{"formula": "orthorhombic CaZrO3(001)/orthorhombic perovskite YScO3(001) heterointerface", "xc": "r2SCAN+rVV10 with HSE06 band edges", "valence band step from YScO3 to CaZrO3 [eV]": -0.522, "conduction band step from YScO3 to CaZrO3 [eV]": -1.19}